formula  space group  method  on-site magnetic moment m_Mn [μ_B]
MnKRb2H6  Fm-3m, No. 225  r²SCAN  1.61